We ran vdW-DF2 on HNEt2 adsorbed on Ir(111), with a quarter layer of O in fcc hollows (2×2) (adsorbed without dissociation, 0.98/nm²) (remark: not checked against measurements) and found that its adsorbate binding energy E$_b$ (more negative = stronger binding) is -1.16 eV.
We ran r2SCAN meta-GGA on substitutional Li on the Os site ($\mathrm{Li_{Os}}$) in OsAl (space group Pm$\bar{3}$m) (remark: not checked against measurements) and found that its solution energy of Li relative to bulk Li and bulk Os is 0.39 eV.
When the reaction Rh(cyclo[CCHCHCHCH])(CH2CHCHCH2)* → Rh(CH2CHCHCH2)* + cyclo[CCHCHCHCH]* on Rh(100) is calculated with harmonic transition-state theory on rev-vdW-DF2 (remark: this method missed its lab check on barriers; an adsorbate's ring lies on the surface, and has nearly left its metal), the log10 of the forward rate coefficient in s⁻¹ at 200 °C is 3.9, the log10 of the forward rate coefficient in s⁻¹ at 300 °C is 5.4 and the log10 of the forward rate coefficient in s⁻¹ at 400 °C is 6.5.
We ran harmonic transition-state theory on optB88-vdW//rev-vdW-DF2 on SiClI$_2$* dissociation to SiI$_2$* and Cl* on NiSi(010) with mixed Ni/Si termination (indexed with b < a < c) (remark: the same calculation in rev-vdW-DF2 missed its lab check on barriers) and found that its log10 of the forward rate coefficient in s⁻¹ at 200 °C is 8.7, its log10 of the forward rate coefficient in s⁻¹ at 300 °C is 9.4, its log10 of the forward rate coefficient in s⁻¹ at 400 °C is 9.9 and its lg(k$_{rev}$/s⁻¹) at 300 °C, site-normalised, unit coverages is 2.7.
We ran r²SCAN+rVV10 on the band of the O-H stretch of weakly hydrogen-bonded OH bonded to Si (the higher in wavenumber of 2 such; one mode per cell) at the reacting site after the step O-Hf(C5H5)(OH)2* + H2O → O-Hf(OH)3* + CpH (earlier: HfCp(NMe2)3 binds at O-H and loses NMe2 as HNMe2, then H2O replaces the grafted group's NMe2 with OH, releasing HNMe2 (twice)) on α-cristobalite SiO$_2$(101) surface with 4.9 single silanol groups per nm² (simulation cell of 1.6 nm²) (remark: not checked against measurements; the product may have lower forms) and found that its IR band intensity per simulation cell (electric field along the surface normal) is 1.1 km/mol.
When an F atom (bonded to Ta of the surface) of adsorbed atomic F on clean, distorted cubic TaN(100) surface (adsorbed at an areal density of 0.65/nm²) is calculated with r²SCAN ΔSCF on r²SCAN+rVV10 geometries (remark: not checked against measurements; the thin slab distorts; the surface is metastable, as it has a lower form; the slab is probably too thin, so it may be 0.4 eV off), the F 1s BE shift (after adding the work function of the surface without adsorbates, reference: F attached to H in HF vapor) is -6.69 eV, the F 1s BE shift, initial-state part (adsorbate-free surface WF added, reference: F bonded to H in gas-phase HF) is -1.74 eV and the F 1s BE shift due to final-state effects, referenced to F bound to H in HF vapor (WF of the adsorbate-free surface added to the BE) is -4.95 eV.
When an ordered monolayer of the carboxylic acid C19H38O2 (R-COOH → RCOO* + ½ H2, R = octadecyl) on pristine (100) face of ZrN (grafting density 3.18 molecules/nm², 1 per simulation cell) is calculated with BEEF-vdW on rev-vdW-DF2 geometries (remark: this kind of calculation missed its lab check; such changes were mostly too negative), the ΔWF upon coating is 0.25 eV.
We ran HSE06 hybrid DFT on interstitial oxygen near the interfaces of SiO$_2$ with the two polar faces of Al$_{0.25}$Ga$_{0.75}$N (0.5 Å into the amorphous SiO2 from interface 2, the N face, (000-1), of Al0.25Ga0.75N against SiO2, bonded to 2 Si at charge 0, bonded to 1 Ga + 1 Si at charge -2) (remark: one site in one model; the defect moves or rebonds away from this site; not converged with the cell's size; an unsure charge correction; its depth differs with its charge; this method missed its lab check; includes rebonding) and found that its ΔQ (0/-2) is 20.1 amu^½ Å.